formula & case & functional & remark & stable defect charge from VBM to CBM of amorphous InGaZn$_{4}$O$_{7}$ [e] \\
\hline
regular O atom (as a self-trapping site) near the interface of amorphous HfO2 on amorphous InGaZn4O7 & site with 1 Ga, 1 In and 1 Zn neighbors in amorphous InGaZn$_{4}$O$_{7}$, 2.3 Å away from interface 1 & HISS & one site in one model; shallow levels aren't counted & 0.00 \\